compound & system & method & remark & most stable defect charge state at the valence-band edge of 4H-SiC [e] & stable charge state for E$_F$ at the 4H-SiC conduction band minimum [e] \\
\hline
interstitial C near the interface of nitrided SiO2 on the polar faces of 4H-SiC & 5.6 Å into the amorphous SiO2 from interface 2, the C face, (000-1), of 4H-SiC against nitrided SiO2, bonded to 2 O + 1 Si at charge +2, bonded to 1 O + 2 Si at charge -2 & r²SCAN & one site in one model; shallow levels aren't counted; includes a wider rearrangement of the stack; its rebonding leaves an atom further out short of a bond; involves a charge that breaks a bond of the interface's own; the defect moves or rebonds away from this site & 2 & -2 \\